First-principles data

With r2SCAN+rVV10, we obtain for BiAgP2S6 [P-1, no. 2] an Ag 4d electron count per atom (filled states) of 9.9, a centroid of the occupied Ag 4d PDOS (E_VBM = 0) of -2.79 eV, a Bi 6s electron count per atom (filled states) of 2.0, a centroid of the occupied Bi 6s PDOS (E_VBM = 0) of -10.36 eV, a Bi 6p electron count per atom (filled states) of 2.1 and a P 3p electron count per atom (filled states) of 2.9.
Calculations on lanthanum nickel platinum germanide (La2NiPt3Ge4) [P-4m2, no. 115] with r2SCAN meta-GGA yield a bare intraband plasma frequency ħω_p of 4.24 eV, a lowest unscreened intraband plasma energy over electric-field directions of 2.21 eV, a lowest bulk plasmon energy of 13.53 eV, a plasmonic quality factor −ε_1/ε_2 at 633 nm of 0.20, a solar-weighted absorptance of an optically thick sample of 43 % and a visible light transmittance of a 10 nm film of 36 %.
Calculations on barium bismuth iron oxide (Ba3BiFe2O8) [P-3m1, no. 164] with r2SCAN+U yield a mean Bader charge on barium atoms of 1.59 e, a mean Bader charge on bismuth atoms of 2.15 e, a mean Bader charge on iron atoms of 1.74 e and a mean Bader charge on oxygen atoms of -1.30 e.
With r2SCAN+U, we obtain for titanium vanadium oxide (TiVO4) [Pmn2_1, no. 31] a saturation magnetization of 0.17 T.